Computed values

* a-InGaZnO4 cooled at a rate of 3 × 10¹² K/s, O atom (bonded to 2 Ga and 2 Zn; 2.86 Å from the defect) at an O vacancy (charge 0; the missing O was bonded to 2 Ga and 1 Zn; nearest metals Zn at 1.4 Å, Ga at 1.6 Å, Ga at 2.6 Å, Ga at 3.2 Å and Zn at 3.5 Å): HSE06 on r²SCAN geometries (remark: such values missed their lab check; a learned potential made the glass) quadrupole coupling C_Q of ¹⁷O 3.90 MHz